Calculated properties

According to PET-OMAD-S (machine-learned potential), MgCdSSe (P4/mmm) has a lowest optical phonon frequency at Γ (imaginary shown as negative) of 62.03 cm-1.
At the GW (G₀W₀@r2SCAN) level, a nanosheet of Na₂HfI₆ (R-3, #148) (1 layer) shows a computed band gap of 5.14 eV.